Calculated properties

With PBEsol, we obtain for LuOs2Si2 (lutetium osmium silicide) [I4/mmm] a temperature coefficient of resistivity (TCR) due to electron-phonon scattering at 300 K of 0.37 % per K.
With r2SCAN+rVV10, we obtain for BaHfAs2 (barium hafnium arsenide) [P6_3/mmc] a volume of 26 Å3/atom.